Calculated properties

compound  space group  system  method  remark  result
α-germanium  -  -  PBEsol+SOC  -  mean density of states in a window of roughly ±0.2 eV centred on E<sub>F</sub> 0.019 states/eV per atom
trigonal SnGe<sub>2</sub>Si<sub>5</sub>  P3m1, No. 156  -0.8% biaxial strain in the (0001) plane  rev-vdW-DF2  -  mean density of states in a window of roughly ±0.2 eV centred on E<sub>F</sub> 0.132 states/eV per atom
tetragonal ZrV<sub>2</sub>N<sub>3</sub> (zirconium vanadium nitride)  I4/mmm, No. 139  on the lattice of ZrTi2N3  LAK  -  mean density of states in a window of roughly ±0.2 eV centred on E<sub>F</sub> 0.654 states/eV per atom
B27 iron monoboride  -  -  PBEsol  doubtful  mean density of states in a window of roughly ±0.2 eV centred on E<sub>F</sub> 0.863 states/eV per atom
hexagonal palladium silicide  P-62m, No. 189  -  LDA (VWN)  -  mean density of states in a window of roughly ±0.2 eV centred on E<sub>F</sub> 0.214 states/eV per atom
trigonal CrMoN<sub>2</sub> (chromium molybdenum nitride)  P-3m1, No. 164  -  PBEsol  -  mean density of states in a window of roughly ±0.2 eV centred on E<sub>F</sub> 0.651 states/eV per atom; mean Fermi speed 4.552 10⁵ m/s
orthorhombic Ti<sub>3</sub>NbSi<sub>2</sub>Ge<sub>2</sub>  Pmmm, No. 47  -  PBE  -  mean density of states in a window of roughly ±0.2 eV centred on E<sub>F</sub> 0.617 states/eV per atom
V<sub>2</sub>CP MAX phase  -  -  LDA  -  mean density of states in a window of roughly ±0.2 eV centred on E<sub>F</sub> 0.451 states/eV per atom